Computed values

According to r2SCAN, hexagonal CuNi₂Ru (space group P-6m2, #187) (-0.75% uniaxial deformation along [1-100]) has a mean transverse normal strain of 0.248 %.
At the r2SCAN level, BaSr3Zn2 (space group P4mm) (+1% uniaxial strain along [001]) shows a mean transverse normal strain of -0.163 %.